According to rev-vdW-DF2, CH<sub>2</sub>OH on the mixed cobalt/silicon-terminated CoSi<sub>2</sub> (110) surface (remark: this method missed its lab check) has a formation energy (against CH4(g), H2O(g) and H2(g)) of 0.80 eV.
According to HSE06 (relaxed in HSE06), one added water molecule (whole or as two hydroxyls) in amorphous InGaZnO4 of low density (4.75 g/cm³) (mean over sites beside voids, Fermi level at the conduction band minimum, against water vapour) (remark: a learned potential made the glass; not checked against measurements, and a related check on crystals missed; without dispersion) has a formation energy (charge 0, as two hydroxyls) of -1.47 eV and a formation energy (charge 0, as a whole molecule) of -1.00 eV.
According to RPBE//rev-vdW-DF2, adsorbed CHCHCHCCH on Si-terminated NiSi<sub>2</sub>(111) (remark: the same calculation in rev-vdW-DF2 missed its lab check) has a formation energy (against CH4(g) and H2(g)) of 7.83 eV.
At the rev-vdW-DF2 level, Rh(C<sub>2</sub>H<sub>4</sub>)(CO)<sub>2</sub> adsorbed on the Rh(111) surface (remark: this method missed its lab check) shows a formation energy (against Rh(s), CH4(g), H2O(g) and H2(g)) of 3.44 eV.
According to rev-vdW-DF2, NH<sub>2</sub>N adsorbed on the Ir(211) surface (remark: this method missed its lab check) has a formation energy (against NH3(g) and H2(g)) of 0.46 eV.
According to RPBE//rev-vdW-DF2, CH3N(CH)CH2 adsorbed on Ni(111) (remark: the same calculation in rev-vdW-DF2 missed its lab check) has a formation energy (against CH4(g), NH3(g) and H2(g)) of 4.68 eV.
At the rev-vdW-DF2 level, MoO adsorbed on Si-terminated hexagonal MoSi2(10-11) (remark: this method missed its lab check) shows a formation energy (against Mo(s), H2O(g) and H2(g)) of -0.40 eV.
According to DD-PBE0, O at an interstitial site in amorphous In-Ga oxide (In:Ga = 1:2 at. ratio) (at a site where it rests at charge 0 as a peroxide ion, with O bonded to Ga at 2.01 Å, Ga at 2.10 Å, In at 2.45 Å, and O bonded to Ga at 1.94 Å, In at 2.33 Å, Fermi level at the conduction band minimum, against ½O2) (remark: a learned potential made the glass; not checked against measurements, and a related check on crystals missed; a single hole may be bound too weakly; one site in one model) has a formation energy (charge -1) of -0.19 eV.
According to r2SCAN meta-GGA, oxygen vacancy (V_O) close to the interface between amorphous SiO<sub>2</sub> and amorphous InGaZnO<sub>4</sub> (1.3 Å into the amorphous InGaZnO4 from interface 1, at a site bonded to 1 Ga + 2 In, Fermi level at the VBM of amorphous InGaZnO4, against O2 molecules) (remark: one site in one model; not checked against measurements) has a formation energy (charge +1) of 2.50 eV.
According to optB88-vdW//rev-vdW-DF2, Ni(CH2CHCH)Cp adsorbed on Ni/Si-terminated NiSi(111) (remark: the same calculation in rev-vdW-DF2 missed its lab check) has a formation energy (against Ni(s), CH4(g) and H2(g)) of 6.85 eV.
According to HSE06 hybrid DFT, self-trapped holes (a peroxide at charge +2) in amorphous Ga-Zn oxide (Ga:Zn = 5:1) (on atoms within a few Å of an O site at the top of the valence band, originally bonded to Ga at 1.75 Å, Ga at 1.79 Å, Fermi level at the conduction band minimum, against the perfect film) (remark: a learned potential made the glass; not checked against measurements, and a related check on crystals missed; one site in one model) has a formation energy (charge +2) of 4.91 eV.
According to DD-PBE0, F_O in amorphous In-Ga-Zn-O (In:Ga:Zn = 1:1:4) (at an O site originally bonded to Zn at 1.97 Å, Zn at 1.97 Å, In at 2.08 Å, In at 2.48 Å, Fermi level at the conduction band minimum, against ½F2 and ½O2) (remark: a learned potential made the glass; not checked against measurements; one site in one model) has a formation energy (charge +1) of -0.85 eV and a formation energy (charge -1) of 0.21 eV.
According to HSE06 hybrid DFT, an O vacancy near the monoclinic-HfO<sub>2</sub>(001)/amorphous-SiO<sub>2</sub> interface (5.9 Å into the monoclinic HfO2 from interface 2, at a site bonded to 3 Hf, Fermi level at the VBM of monoclinic HfO2, against O2 molecules) (remark: one site in one model; not checked against measurements) has a formation energy (charge +2) of -1.49 eV, a formation energy (charge +1) of 2.30 eV, a formation energy (charge 0) of 6.48 eV, a formation energy (charge -1) of 11.88 eV and a formation energy (charge -2) of 17.44 eV.
At the HISS level, interstitial molecular N<sub>2</sub> in amorphous In-Ga-Zn-O with In:Ga:Zn of 1:1:2 (mean over sites beside voids, Fermi level at the conduction band minimum, against N2 gas) (remark: a learned potential made the glass; not checked against measurements; without dispersion) shows a formation energy (charge 0) of 0.98 eV.
According to r2SCAN+rVV10//rev-vdW-DF2, W(CO) adsorbed on W(110) (remark: the same calculation in rev-vdW-DF2 missed its lab check) has a formation energy (against W(s), CH4(g), H2O(g) and H2(g)) of 2.10 eV.
At the optB88-vdW//rev-vdW-DF2 level, a single Mo atom adsorbed on Mo(110) with 7.1 preadsorbed C atoms per nm² (1.12 nm² cell) (remark: the same calculation in rev-vdW-DF2 missed its lab check on clean surfaces; the surface itself rearranges; the layer rearranges into a lower form than its reference; the layer has a lower arrangement that the search missed; the search may have missed a lower arrangement of the layer; may include a further rebuilding of the surface) shows a formation energy (against Mo(s)) of -0.29 eV and a change in adsorption energy from the clean surface (positive if weaker) of -1.31 eV.
At the r2SCAN+rVV10//rev-vdW-DF2 level, CH<sub>3</sub>C(CH<sub>2</sub>)O on the mixed nitrogen/titanium-terminated TiN (100) surface (remark: the same calculation in rev-vdW-DF2 missed its lab check) shows a formation energy (against CH4(g), H2O(g) and H2(g)) of 1.82 eV.
According to r2SCAN meta-GGA, F_O in amorphous In-Ga-Zn-O (In:Ga:Zn = 1:3:6) (at an O site originally bonded to Ga at 1.82 Å, Ga at 1.90 Å, Zn at 2.02 Å, Fermi level at the conduction band minimum, against ½F2 and ½O2) (remark: a learned potential made the glass; not checked against measurements; one site in one model) has a formation energy (charge +1) of -0.99 eV.
At the rev-vdW-DF2 level, ring-closed C(C(CH)(CH<sub>3</sub>))CCHC(CH<sub>3</sub>)(O)CHCH adsorbed on ruthenium (10-11) (remark: this method missed its lab check) shows a formation energy (against CH4(g), H2O(g) and H2(g)) of 7.18 eV.
According to rev-vdW-DF2, CH<sub>2</sub>CHC adsorbed on the Co(0001) surface (remark: this method missed its lab check) has a formation energy (against CH4(g) and H2(g)) of 2.95 eV.
According to HISS, interstitial F in amorphous In-Ga-Zn oxide (In:Ga:Zn = 2:1:1) (at a site where it rests at charge -1 as a fluoride ion, with F bonded to In at 2.21 Å, In at 2.25 Å, Fermi level at the conduction band minimum, against ½F2) (remark: a learned potential made the glass; not checked against measurements; one site in one model; includes a lasting rearrangement of the glass) has a formation energy (charge -1) of -3.57 eV.
At the rev-vdW-DF2 level, adsorbed Mo(NH)Cl<sub>5</sub> on β-phase Mo<sub>2</sub>N(001) with a mixed Mo–N termination (remark: this method missed its lab check; some starts fell apart, so it may be short-lived) shows a formation energy (against Mo(s), HCl(g), NH3(g) and H2(g)) of -5.50 eV.
At the r2SCAN meta-GGA level, amorphous In-Zn-O (In:Zn = 5:1) containing one interstitial O<sub>2</sub> molecule (at a site beside a void where it rests at charge 0 as a triplet O2 molecule, with O bonded to In at 2.64 Å, and O bonded to In at 2.47 Å, Fermi level at the conduction band minimum, against O2 gas) (remark: a learned potential made the glass; not checked against measurements, and a related check on crystals missed; without dispersion; one site in one model; includes a lasting rearrangement of the glass) shows a formation energy (charge -2) of 0.29 eV.
At the r2SCAN+rVV10//rev-vdW-DF2 level, CH<sub>3</sub>CCH<sub>3</sub> on the mixed cobalt/silicon-terminated CoSi (100) surface (remark: the same calculation in rev-vdW-DF2 missed its lab check; the slab's lower magnetic state isn't used) shows a formation energy (against CH4(g) and H2(g)) of 1.93 eV.